DFT results

crystal  symmetry  system  functional  result  measured
zinc-blende GaSb(1 1 0)  F-43m  6.5 Å slab  DFT-PBE  work function 4.52 eV  work function = 4.76 eV (single crystal, (110) face, p-type)
CN2Nb3  P-6m2  Hf on the Nb site (next to 3 C and 3 N), 1 in every 12 substituted  SevenNet-0 (machine-learned potential)  substitution energy -0.94 eV  -
O4SiSn(1 1 0)  C2221  5.1 Å slab  SevenNet-l3i5 (machine-learned potential)  surface energy 0.32 J/m2  -
SSeW  P-1  -  PBE+D3(BJ)  lattice constant a 3.216 Å; lattice constant b 5.557 Å; lattice constant c 12.92 Å  -